First-principles data

Crystal	Symmetry	Case	Theory	Computed E_g^dir [eV]
SnSiO4	No. 65	(001) biaxial strain, ε = -0.75%	HSE06@PBE	3.788